DFT results

formula	symmetry	theory	ΔH_f [eV atom⁻¹]
CrCoSi	Pnma	DFT-r2SCAN	-0.38
Cu3K4O6	C2/m	DFT-r2SCAN	-1.21
Bi2Se6Tl2U	C2/m	r2SCAN+rVV10	-0.76
BrMg2P	R-3m	DFT-r2SCAN	-1.08
AsNa2Rb	Pmmn	r2SCAN+rVV10	-0.50
AcAg2F8In	P2/m	DFT-r2SCAN	-2.78
C13H15AlN2	P-1	r2SCAN+rVV10	-0.08
CsTe2Tl3	Immm	r2SCAN+rVV10	-0.54
C4Mg3O12Pb	R32	DFT-r2SCAN	-2.02
BF10PSr	P-62m	DFT-r2SCAN	-3.30
Hf2ZrTi3N6	C2/m	DFT-r2SCAN	-1.89
Co4HfNi	F-43m	DFT-r2SCAN	-0.13
Ti2NbSb2	Cmc21	DFT-r2SCAN	-0.42
AlV2W	P4/mmm	DFT-r2SCAN	-0.18
C6H15ClN4O2	P1	r2SCAN+rVV10	-0.43
Ba2BiMgSe5	Cmc21	r2SCAN+rVV10	-1.46
IrSrZn2	Cmcm	DFT-r2SCAN	-0.35
IrPd5Ti6	Immm	DFT-r2SCAN	-0.61
C6H4CdN4S2	P21/m	r2SCAN+rVV10	0.03
Cu3MnS4	I-42m	DFT-r2SCAN	-0.49
LaCoIn4	Pmma	DFT-r2SCAN	-0.33
C21H15NO8	P1	r2SCAN+rVV10	-0.37
F8FrNp2	C2/m	DFT-r2SCAN	-3.92
MgP4Zr3	P2/c	DFT-r2SCAN	-1.32